Simulation summary

compound & case & functional & remark & thermochemical threshold energy at 0 K [eV] \\
\hline
gas-phase ion-pair formation e⁻ + Mg(vinyl)Cl → MgCl⁻ + C2H3⁺ + e⁻ & - & B2GP-PLYP-D3(BJ)//ωB97X-D3(BJ) & not checked against measurements & 10.10 \\
H⁺ fragment ion production via e⁻ + C$_2$H$_3$Cl → CH$_2$CCl + H⁺ + 2e⁻ in the gas phase & parent molecule: chloroethylene & ωB97M-V//ωB97X-D3(BJ) & - & 18.09 \\